Computed values

- electron-induced loss of a singly charged chlorine cation from gas-phase AuCl₂ leaving neutral AuCl and 2 free electrons: ωB97M-V//ωB97X-D3(BJ) (remark: not checked against measurements) E_th (thermochemical, 0 K) 15.34 eV